Calculated properties

r2SCAN molecular dynamics predicts that the recoil ejection of AlCl from the surface of reconstructed amorphous Al₂O₃ with OH, plus 0.9 HCl per nm² (kick along the outward normal to the group fragment of 1 Al and 1 Cl as a whole, which has 4 Al-O bonds to the surface and whose Al lies 2.50 Å below the highest atom, 1.11 nm² cell at 0 K) (remark: not checked against measurements; a learned potential made the glass) has an outward kinetic energy left to the fragment of 1 Al and 1 Cl once it has escaped (estimated after a recoil of 22.19 eV) of 5.54 eV.